Calculated properties

Formula; Symmetry; System; Theory; Remark; Interaction energy of the pair (negative for attraction) [eV]
Ag5Al9Ca6Pd; P-1; intermediate pair; HSE06; doubtful: it includes the strain energy of another functional's geometry; -0.120
ScTa5Nb10C8; P3m1; middle pair; r²SCAN+SOC; doubtful: it includes the strain energy of another functional's geometry; 0.045
C21Hf7Mo2Nb12W7; R3; well-separated dopants; PBEsol; doubtful: the cells may differ in a second way, such as a distortion that only some of them made, so their differences needn't come from the stated change; 0.897
LaNi4Ti7; Imm2; well-separated dopants; SevenNet-l3i5 (machine-learned potential); -; 0.177